First-principles data

| compound | symmetry | system | theory | remark | result | experiment |
|---|---|---|---|---|---|---|
| BaPdAs | No. 187 | - | rSCAN | - | calculated band gap 0.00 eV | - |
| tellurium(VI) oxide | No. 52 | - | WC | - | formation energy -0.91 eV per atom | TeO3 (R-3c): formation enthalpy -348 kJ/mol (298 K) |
| SrIrZn2 | R3m | -4.5% biaxial strain in the (0001) plane | SG4 | - | density of states within about 0.2 eV of the Fermi level 0.406 states/eV per atom; mean Fermi velocity 4.139 10⁵ m/s; energy relative to the unstrained cell 65.27 meV/atom; mean in-plane stress, positive in tension -10.50 GPa | - |
| Au2In2Sb | No. 164 | -4.5% [11-20] uniaxial strain | HSE | without LO-TO splitting | highest zone-center phonon frequency 142 cm⁻¹ | - |